Simulation summary

PET-OMat-S (machine-learned potential) gives Mn1 O3 Si1 (R-3, No. 148) (using the MnGeO3 cell parameters) (remark: without LO-TO splitting) a highest Γ-point phonon frequency of 681 cm⁻¹.
WC gives Al1 H1 K1 Sb1 (R3m, No. 160) (remark: without LO-TO splitting) a highest Γ-point phonon frequency of 1545 cm⁻¹.
PET-OMAD-S+D3(BJ) (machine-learned potential) predicts that Pt1 S6 Sn1 Zr1 (P3m1, No. 156) (+1.5% shear deformation between [1-100] and [0001]) (remark: doubtful: it relaxed to a cell whose proportions differ from the given one's by over 8%; without LO-TO splitting) has a highest Γ-point phonon frequency of 360 cm⁻¹.
PET-OMAD-S (machine-learned potential) predicts that As1 C2 In1 V4 (P-6m2, No. 187) (remark: without LO-TO splitting) has a highest Γ-point phonon frequency of 683 cm⁻¹.
DFT (PBEsol) gives WTiSiGe3 (Amm2) (remark: without LO-TO splitting) a highest Γ-point phonon frequency of 307 cm⁻¹.
r2SCAN meta-GGA predicts that Cs2 Na2 S3 Se1 Zr1 (P1, No. 1) (using the Cs2Ag2ZrS3Se cell parameters) (remark: without LO-TO splitting) has a highest Γ-point phonon frequency of 392 cm⁻¹.
HSE06 hybrid DFT gives Ni2 Pt1 Ta1 (I4/mmm, No. 139) (remark: without LO-TO splitting) a highest Γ-point phonon frequency of 225 cm⁻¹.
DFT (PBEsol) gives As2 Pd1 Pt2 (R-3m, No. 166) (remark: without LO-TO splitting) a highest Γ-point phonon frequency of 214 cm⁻¹.
DFT (PBEsol) predicts that As2 In3 P1 (Imm2, No. 44) (remark: without LO-TO splitting) has a highest Γ-point phonon frequency of 307 cm⁻¹.
r2SCAN meta-GGA gives ordered In2.5Ga0.5AsBi2 (C2, No. 5) (remark: without LO-TO splitting) a highest Γ-point phonon frequency of 204 cm⁻¹.
PET-OMat-S+D3(BJ) (machine-learned potential) gives Ca2 N3 V1 (C2/c, No. 15) (using the Ca2NbN3 cell parameters) (remark: without LO-TO splitting) a highest Γ-point phonon frequency of 712 cm⁻¹.
vdW-DF2 predicts that In1 Ir3 V2 (P4/mmm, No. 123) (remark: without LO-TO splitting) has a highest Γ-point phonon frequency of 271 cm⁻¹.